formula & system & functional & remark & result \\
\hline
O-covered Mo(110) (0.50 ML, threefold sites, 2×1) & surface Mo atom (bonded to O and 10 Mo, and to 2 O of the adsorbate; 1.1 Å below the adsorbate-free surface's top heavy atom) beside reacted RuO4 (split into O3Ru (on Mo) and O (on Mo)), coverage 0.89 per nm² & r2SCAN+rVV10 & other products may be lower & Mo-O bond distance 2.09 Å; min. Mo-Mo bond distance 2.67 Å; longest Mo–Mo bond 3.21 Å; minimum Mo–O bond distance to the adsorbed species 2.06 Å; longest Mo–O(ads) bond length 2.08 Å \\
dried a-SiO$_2$ with strained, exposed Si atoms and 1.4 free OH groups per nm² & Mo atom (in Cl4MoO; bonded to O and 4 Cl, and to O of the surface) of reacted MoOCl4 (inserted into a surface Si-O bond), coverage 0.69 per nm² & r2SCAN+rVV10 & one small patch, and a learned potential made the glass; the surface is metastable, as it has a lower form; other products may be lower & Mo-O bond distance 1.85 Å; shortest Mo–Cl bond 2.28 Å; maximum Mo–Cl bond length 2.36 Å; distance from adsorbate Mo to the bonded surface O atom 1.85 Å; height z (z = 0 at the top heavy atom of the adsorbate-free surface) 1.3 Å \\
bare NiAl(110) surface & Mo atom (bonded to 2 O and 2 Cl, and to Ni of the surface) of intact adsorbed MoO2Cl2, coverage 1.08 per nm² & r2SCAN+rVV10 & - & Mo-O bond distance 1.81 Å; Mo-Cl bond distance 2.57 Å; distance from adsorbate Mo to the bonded surface Ni atom 2.23 Å; height z (z = 0 at the top heavy atom of the adsorbate-free surface) 1.9 Å \\